First-principles data

Compound	System	Theory	Remark	Result
gaseous Ta(SH)2⁻	triplet, anion of: bis(sulfanyl)tantalum	ωB97X-D3(BJ)	a ground state's spin is unsure	Ta-S distance (center to ligand) 2.379 Å; S-Ta-S angle 164 degrees
gaseous TaS⁻	triplet, anion of: tantalum monosulfide	ωB97X-D3(BJ)	-	Ta-S distance 2.189 Å